First-principles data

Q: What does spin-polarized r2SCAN+rVV10 on geometries relaxed without spin give for a tetragonal PbTiO3(001) film (space group P4mm) between two short-circuited SrO-terminated SrRuO3(001) electrodes (ferroelectric thickness 21 cation layers, TiO2 terminal planes, cubic perovskite SrRuO3 contacts strained to match the film, ideally abrupt interfaces, one domain) (remark: the same calculation in HSE06 missed its lab check; sensitive to spin; carriers spilled into the film in r2SCAN+rVV10, so barriers and fields reflect a pinned band edge, not the interface)?
A: The electron barrier (interface that the polarization points away from) is 1.35 eV, the electron barrier (interface that the polarization points toward) is -0.20 eV, the hole barrier (interface that the polarization points away from) is 0.59 eV and the hole barrier (interface that the polarization points toward) is 2.14 eV.

Q: What does transition-state theory on ωB97M-V//PBE0-D3(BJ) give for the gas-phase reaction SbI3 + HF → SbFI2 + HI (remark: not checked against measurements; the barrier from the reactants' complex may be much higher)?
A: The log10 of the rate per molecule in s⁻¹ under 100 Pa of the co-reactant (200 °C) is -4.5, the log10 of the rate per molecule in s⁻¹ under 100 Pa of the co-reactant (300 °C) is -3.1 and the log10 of the rate per molecule in s⁻¹ under 100 Pa of the co-reactant (400 °C) is -2.1.

Q: What does ωB97X-D3(BJ) give for gaseous GeMe3(dmae)⁺ (doublet, cation of: (2-dimethylaminoethoxy)trimethylgermane)?
A: The Hirshfeld charge on the Ge atom is 0.48 e, the Hirshfeld charge on each methyl ligand is -0.04 e, the Hirshfeld charge on the 2-dimethylaminoethoxo ligand is 0.65 e, the Hirshfeld spin population on the Ge atom is 0.00, the Hirshfeld spin population on each methyl ligand is 0 and the Hirshfeld spin population on the 2-dimethylaminoethoxo ligand is 0.99.

Task: estimate the HSE06 result for vacant O site in amorphous InGaZnO4 (270 K/ps quench) (E_F − E_CBM = 0, Δμ = 0 with respect to ½O2) (remark: a learned potential made the glass; not checked against measurements).
Answer: standard deviation over samples of the formation energy at the most stable site (charge +2) 0.26 eV and standard deviation over samples of the formation energy at the most stable site (charge 0) 0.23 eV

Q: What does ωB97M-V/C-PCM//B3LYP-D4 give for the reaction in which peracetic acid oxidizes the Ge–Si bond of the SiGe model cluster Ge(SiH3)2(OH)–SiH3 in water (microsolvated by 3 additional H2O, c(etchant) = 1 mol/L, oxidation in multiple steps) (remark: this method missed its lab check; the change with temperature is unreliable; the vibrations don't confirm a saddle; ωB97M-V's barriers for Ge and SiGe are far above those from measured etch rates)?
A: The log10 of the Eyring rate per bond in s⁻¹ (80 °C, 1 mol/L of etchant) is -0.6.

Task: estimate the r2SCAN+rVV10//rev-vdW-DF2 result for the reaction Mo(CH3C(CH2)(CH3)N)((CH3)3CN)(N(CH3)2)2* → Mo((CH3)3CN)(N(CH3)2)2* + CH3C(CH2)(CH3)N* on Si-terminated Mo3Si(110) (remark: the same calculation in rev-vdW-DF2 missed its lab check).
Answer: activation barrier from the adsorbed reactant 1.44 eV

Q: What does ωB97M-V/SMD//B3LYP-D4 with no outer waters give for the reaction of [MoO2(HPO4)(OH)(H2O)2]⁻ with H3PO4 in water to give [MoO2(H2PO4)2(OH)(H2O)]⁻ and H2O (ligand, in any protonation state: phosphate) (remark: not checked against measurements, and ωB97M-V/SMD's mean absolute error on binding constants is 8.1 log units)?
A: The log10 of the equilibrium constant at 25 °C is 5.7 and the standard Gibbs energy of reaction at 25 °C is -32.4 kJ/mol.

Task: estimate the PBE0-D3(BJ) result for the gas-phase reaction WHCl4 → WCl3 + HCl (remark: not checked against measurements; the products need a change of spin).
Answer: activation enthalpy at 298 K (one step) 180.2 kJ/mol and activation entropy at 298 K and 1 bar (one step) 22 J/(mol K)

Task: estimate the PBEsol result for the N_O substitutional defect in the TiN(001)/m-HfO2(010)/TiN(001) heterostructure with 3.7 O/nm² in excess (interface #1, 2.1 Å from the electrode's outermost atomic layer, first shell of 2 Hf and 1 Ti, 9.4×10¹³/cm²) (remark: one site in one model; only its sign was checked against measurements).
Answer: shift of the electron barrier (positive if the effective work function rises) 0.08 eV

Q: What does rev-vdW-DF2//r2SCAN+rVV10 give for the reaction SiCl3* + H* → SiCl2* + HCl(g) (elimination from an adsorbed fragment; the group's Cl leaves with the other site's H, and its Si atom bonds to that site) at the two atoms of one dimer (Si-SiCl3 and Si-H) on otherwise H-terminated Si(001)-(2×1) (A = 2.36 nm² per surface cell) (remark: not checked against measurements)?
A: The reaction energy (to the separated products) is 2.23 eV, the reaction energy (to the adsorbed products, before desorption) is 2.00 eV and the desorption energy of the gaseous product is 0.23 eV.

Q: What does HSE06-D3//r2SCAN+rVV10 give for AlEt3 adsorbed on amorphous SiO2 with 4.1 OH per nm² (coverage 0.69 per nm², reacted: split into AlC4H10 (on O) and C2H5 (on Si), 1 Al-C bond opened) (remark: the same calculation in r2SCAN+rVV10 missed its lab check; one small patch, and a learned potential made the glass; counts from the monomer, though the vapour can be largely dimers; the surface is metastable, as it has a lower form; other products may be lower)?
A: The reactive adsorption energy from the gas (negative if exothermic) is -1.93 eV.

Q: What does LAK on r2SCAN geometries give for a Zn atom (neighbours O at 1.85, 1.90 and 1.93 Å; nearest metal Ga at 3.18 Å; 2.32 Å from the defect) at an O vacancy (charge +2; the missing O was bonded to 1 In and 2 Zn; nearest metals In at 2.1 Å, Zn at 2.3 Å, Zn at 3.0 Å, Ga at 3.3 Å and Zn at 3.4 Å) in In-Ga-Zn oxide (amorphous, 1:3:6 metal atomic ratio) (remark: such values missed their lab check; a learned potential made the glass)?
A: The quadrupole coupling C_Q of ⁶⁷Zn is 57.1 MHz and the field-gradient asymmetry η is 0.17.

Task: estimate the LAK on r2SCAN geometries result for an In atom (bonded to 5 O and 1 H; to 6 O without the defect; 1.91 Å from the defect) at interstitial H (charge -1; as H on metal; nearest metals In at 1.9 Å, In at 1.9 Å, Zn at 3.5 Å, Zn at 3.5 Å and In at 3.6 Å) in In-Ga-Zn oxide (amorphous, 4:2:3 metal atomic ratio) (remark: such values missed their lab check, which had only other elements; a learned potential made the glass; usually not the lowest form at this charge; includes a lasting rearrangement of the glass).
Answer: quadrupole coupling C_Q of ¹¹⁵In 102 MHz

Q: What does optB88-vdW//rev-vdW-DF2 give for the surface reaction Ti(NH2)Br3_ads → TiBr3_ads + NH2_ads at the N/Ti-terminated (100) surface of TiN (remark: this method puts whole depositions too far uphill)?
A: The reaction energy (each species adsorbed separately) is 1.58 eV.

Q: What does DLPNO-CCSD(T)/CBS//B3LYP-D4 plus ωB97M-V/SMD solvation give for [GeF5]⁻ + H2O → [GeF4(OH)]⁻ + HF (in water) (purely implicit solvation in pure water, undissociated molecules at 1 M) (remark: checked against only a few measurements; the continuum hydrates HF too weakly)?
A: The Gibbs energy of reaction at 25 °C is 19.6 kJ/mol.

Q: What does ωB97M-V/SMD//B3LYP-D4 give for the first transition state in the aqueous cleavage of the Si-O bond of Si(OH)3-OSiH3 (a cluster model of SiO2) by F⁻ (no further explicit waters, etchant at 1 mol/L, associative path; at this point: Si-F forms)?
A: The Si-O Wiberg bond order (bond to the leaving group) is 0.67, the intrinsic atomic orbital charge on the central Si is 1.92 e, the intrinsic atomic orbital charge on the leaving O is -1.03 e and the Si-F Wiberg bond order (forming bond) is 0.17.